{"compound": "a-InGaZnO4 at a low density of 5.24 g/cm³", "system": "Zn atom (with a share of the trapped electrons; neighbours O at 1.89 and 1.95 Å; nearest metal Zn at 2.56 Å; 1.77 Å from the defect) at an O vacancy holding one H (charge -1; as H on metal; the missing O was bonded to 1 In and 2 Zn; nearest metals In at 1.7 Å, Zn at 1.8 Å, Zn at 1.9 Å, Zn at 2.5 Å and Zn at 3.2 Å)", "method": "HSE06 ΔSCF on r²SCAN geometries", "remark": "not checked against measurements; a learned potential made the glass; metals trap two of the electrons, and in HSE06 such forms are almost never as stable as charge +1; without the cell's charged background, about 0.2 eV higher per unit of positive charge", "Zn 2p core-level binding energy shift relative to the Zn average in the defect-free film [eV]": 0.11}